{"formula": "Σ3 (112)[1-10] symmetric tilt CSL boundary in CsCl-type IrAl with Al substituted by Si", "case": "solute coverage of one atom per 0.88 nm²", "xc": "RPBE", "remark": "not checked against measurements", "segregation energy at the most stable site, relative to a substitutional site in bulk IrAl (negative = favorable segregation) [eV]": -0.46}